{"compound": "Hf2ZrCN2", "space_group": "No. 12", "system": "H substituting for N, 1 in 10", "method": "r2SCAN+rVV10", "density of states within about 0.4 eV of the Fermi level [states/eV per atom]": 0.269}
{"compound": "Zr4NbN4", "space_group": "No. 87", "system": "neutral antisite Zr on the Nb sublattice, 36-atom cell", "method": "r2SCAN+rVV10", "density of states within about 0.4 eV of the Fermi level [states/eV per atom]": 0.341}